First-principles data

1. TeS2 (P-3m1), -3% biaxial strain parallel to (0001): r²SCAN+D3(BJ) energy relative to the unstrained structure 18.09 meV per atom, average in-plane stress (tensile positive) -4.103 GPa
2. spinel Ni2GeO4: hybrid DFT (HSE06) unit-cell edge length a 8.230 Å, density 6.054 g/cm3, average nearest-neighbor distance 1.858 Å, shortest bond length from Ni to its first coordination sphere 2.061 Å, maximum distance from Ni to its first-shell neighbors 2.061 Å; vs measured: a = 8.2 Å (spinel)
3. Ge2SeTe (R3m): r²SCAN+rVV10 unit-cell edge length a 3.941 Å, c 23.91 Å, density 5.448 g/cm3, average nearest-neighbor distance 2.680 Å, shortest bond length from Ge to its first coordination sphere 2.607 Å, maximum distance from Ge to its first-shell neighbors 2.754 Å
4. OsTi3 (Immm): MACE-MPA-0 (machine-learned potential) G_VRH 73.74 GPa, polycrystalline Young's modulus (Hill) 193.2 GPa, VRH Poisson's ratio 0.310, isotropic aggregate VP 5.507 km/s, transverse elastic wave velocity in the polycrystal 2.890 km/s, elastic Debye temperature θD 384.3 K
5. Sr2Ta2O7 (Cmcm): hybrid DFT (HSE06) calculated direct band gap 4.424 eV; vs measured: band gap 4.6 eV (powder)
6. ordered BaHf0.5Zr0.5O3 (Fm-3m), -3% biaxial strain parallel to (001): hybrid DFT (HSE06) lowest ω_opt(Γ) (< 0 if imaginary) -111.6 cm^-1
7. PbTa2 (I4/mmm): PET-OMat-S (machine-learned potential) volume per atom 20.2 Å^3/atom
8. ScYO2S (P4mm): TASK (remark: doubtful) harmonic mean of the directional hole effective masses 0.989 m_e
9. zinc-blende ZnSe (F-43m), -1.5% uniaxial strain along [111]: PBEsol+U energy relative to the unstrained structure 1.829 meV per atom, uniaxial tensile stress (negative in compression) -1.440 GPa
10. ordered Ba0.5Ca0.5ZnSn (P-3m1): DFT (r2SCAN) (remark: doubtful: it relaxed to a cell whose proportions differ from the given one's by over 8%) D(E) averaged from about 0.2 eV below to about 0.2 eV above EF 0.146 states/eV per atom
11. PtTaSi (P63mc): DFT (r2SCAN) D(E) averaged from about 0.2 eV below to about 0.2 eV above EF 0.584 states/eV per atom, isotropically averaged Drude plasma energy 3.579 eV, ab-plane unscreened plasma frequency 3.633 eV, ħω_p,c 3.470 eV, directionally averaged resistivity–mean free path product 13.83 10⁻¹⁶ Ω m², ρ0λ within the basal plane 13.24 10⁻¹⁶ Ω m²
12. RuNbSi2 (P4/nmm): hybrid DFT (HSE06) D(E) averaged from about 0.2 eV below to about 0.2 eV above EF 0.469 states/eV per atom, G_VRH 98.47 GPa, polycrystalline Young's modulus (Hill) 247.7 GPa, elastic stiffness coefficient c11 269.1 GPa, elastic stiffness coefficient c12 133.3 GPa, elastic stiffness coefficient c13 105.7 GPa
13. ZnCs2Cl4 (I4/mmm): PBEsol+D3 B0 23 GPa
14. GaPOS3 (P1): r²SCAN+rVV10 effective mass of electrons 0.77 m_e
15. BiAlNaH (P63mc): hybrid DFT (HSE06) volume per atom 23.6 Å^3/atom
16. TiMo2S3Se3 (P3m1): rVV10 (remark: without LO-TO splitting) highest-frequency Γ mode without LO–TO splitting 376 cm^-1
17. Ag2CaSe2 (P-3m1): r²SCAN50 calculated direct band gap 4.004 eV
18. GaInZnS3Te (P1): WC calculated E_gap 1.39 eV
19. GePb2SiC3Sn (P1): DFT-PBEsol volume per atom 17.9 Å^3/atom
20. Pt6MgAl (Fm-3m): DFT-PBEsol (remark: without LO-TO splitting) highest-frequency Γ mode without LO–TO splitting 295 cm^-1
21. NiLaSiN (P4/nmm): SevenNet-l3i5 (machine-learned potential) ΔHf -1.06 eV per atom
22. Al4Cu2Fe (I4/mmm): DFT-PBEsol elastic stiffness coefficient c33 223.3 GPa, elastic stiffness coefficient c44 88.22 GPa, VRH Poisson's ratio 0.257, isotropic aggregate VP 6.752 km/s, transverse elastic wave velocity in the polycrystal 3.863 km/s, elastic Debye temperature θD 534.5 K
23. PtIr5 (Cmmm): r²SCAN+rVV10 volume per atom 14.3 Å^3/atom
24. HfTiPd4Al2 (P-6m2): BEEF-vdW ΔHf -0.67 eV per atom
25. Mg3HgZn4S8 (P3m1): DFT (r2SCAN) (remark: doubtful) lattice thermal conductivity κL along c at room temperature 1.356 W/m·K
26. Al3NPAs (P3m1), uniaxial strain ε = -1% along [1-100]: DFT-PBEsol (remark: without LO-TO splitting) highest-frequency Γ mode without LO–TO splitting 680 cm^-1
27. GaV2ZrN (Cmcm): DFT-PBEsol B0 165 GPa
28. rock-salt HfC (Fm-3m): DFT-PBEsol D(E) averaged from about 0.2 eV below to about 0.2 eV above EF 0.142 states/eV per atom, G_VRH 193.9 GPa, polycrystalline Young's modulus (Hill) 464.2 GPa, elastic stiffness coefficient c11 555.2 GPa, elastic stiffness coefficient c12 105.8 GPa, elastic stiffness coefficient c44 175.6 GPa; vs measured: shear modulus 193 GPa (300 K), Young's modulus 425 GPa (face-centered cubic), C11 500 GPa (B1 NaCl, 298 K), C12 114 GPa (B1 NaCl, 298 K), C44 180 GPa (B1 NaCl, 298 K)
29. zinc-blende BiIn: DFT (LDA) D(E) averaged from about 0.2 eV below to about 0.2 eV above EF 0.123 states/eV per atom
30. ordered Al0.25In0.75N (P-43m), in the ScIn3N4 lattice: DFT (r2SCAN) average nearest-neighbor distance 2.064 Å, ⟨dNN⟩ (Al site, 4-fold coordination) 1.972 Å
31. Cu4PtTa (F-43m): PET-OMat-S (machine-learned potential) volume per atom 13.1 Å^3/atom
32. Pb3BaSbSe2Br (Immm): DFT (r2SCAN) (remark: doubtful: the gap is so narrow that the bands may be inverted) harmonic mean of the directional hole effective masses 0.169 m_e